At the r²SCAN level, Mn6SiGeC2 in I-42m (remark: doubtful) shows a formation energy of -0.1 eV per atom.

At the r2SCAN+rVV10 level, Nb₂FePtSn₂ in I4̄2d shows a formation energy of -0.4 eV per atom.

At the SCAN+rVV10 level, MgRh₂In in Cmcm (remark: doubtful: it includes the strain energy of another functional's geometry) shows a formation energy of -0.6 eV per atom.

According to rev-vdW-DF2, HfTiZr2Se2O10 in Cm has a formation energy of -2.4 eV per atom.